bare Cu(111) surface, surface Cu atom (bonded to 9 Cu, and to Cl and Al of the adsorbate; 0.1 Å above the adsorbate-free surface's top heavy atom) beside the adsorbed product of the step AlCl3 → AlCl2* + Cl*, coverage 1.14 × 10¹⁴ cm⁻² / r²SCAN ΔSCF on r²SCAN+rVV10 geometries (remark: its lab check passed, but had no case like this; the product may have lower forms) / core-level Cu 2p3/2 binding energy (from the Fermi level, calibrated to one measured line) 932.54 eV / core-level Cu 2p3/2 binding-energy shift (relative to the substrate's own line) -0.27 eV / initial-state part of the Cu 2p3/2 shift (relative to the substrate's own line) -0.36 eV / final-state (screening) part of the Cu 2p3/2 shift (relative to the substrate's own line) 0.09 eV